DFT results

Ni3Hf4P8 (space group P-4m2) by r²SCAN-L (remark: doubtful: it includes the strain energy of another functional's geometry) => heat of formation -0.89 eV/atom